Calculated properties

We ran r²SCAN on the (010) Cd₂ZnS₃ surface (space group Cmc2₁, orthorhombic) and found that its E_surf is 0.44 J/m2.

We ran r²SCAN on the (021) surface of Ti3SnO8 (space group P2) and found that its E_surf is 1.29 J/m2.

We ran r²SCAN on the (112) surface of WMn2B4 (space group Immm) and found that its E_surf is 1.89 J/m2.

When the (10-13) surface of TaRu3 (space group P-6m2) is calculated with r²SCAN, the E_surf is 2.76 J/m2.

We ran r²SCAN on the (011) surface of mullite-type Al₅O₆(BO₃) (remark: may be polar) and found that its E_surf is 1.64 J/m2.

When the (111) surface of ZrAsS (space group P4/nmm) is calculated with r²SCAN+rVV10, the E_surf is 0.68 J/m2.

We ran r²SCAN+rVV10 on the (111) Sr₂AuSb surface (space group Fm3̄m, cubic) (remark: may be polar) and found that its E_surf is 0.74 J/m2.

We ran r²SCAN on the (101̄4) calcite-type GaBO₃ surface (space group R3̄c, rhombohedral) and found that its E_surf is 0.87 J/m2.

When the (201) RaPd₃P₂ surface (space group C2/m, monoclinic) is calculated with r²SCAN, the E_surf is 0.69 J/m2.

We ran r²SCAN+rVV10 on the (100) AgInI₄ surface (space group I4̄, tetragonal) and found that its E_surf is 0.18 J/m2.

We ran r²SCAN on the (104) SrIr₂GaSi surface (space group P4/nmm, tetragonal) and found that its E_surf is 1.40 J/m2.

When the (101̄2) ZrTa₂C₃ surface (space group P3̄m1, trigonal) is calculated with r²SCAN, the E_surf is 1.73 J/m2.

When the (201̄) Hg₂InBi₅ surface (space group Cm, monoclinic) is calculated with r²SCAN+rVV10, the E_surf is 0.43 J/m2.

When the (100) Pb₂HfTiO₆ surface (space group I4mm, tetragonal) is calculated with r²SCAN, the E_surf is 0.98 J/m2.

We ran r²SCAN on the (110) surface of K2Na4Be2O5 (space group P42/mnm) and found that its E_surf is 0.68 J/m2.

We ran r²SCAN on the (103) CaCu₂P₂ surface (space group I4/mmm, tetragonal) and found that its E_surf is 0.43 J/m2.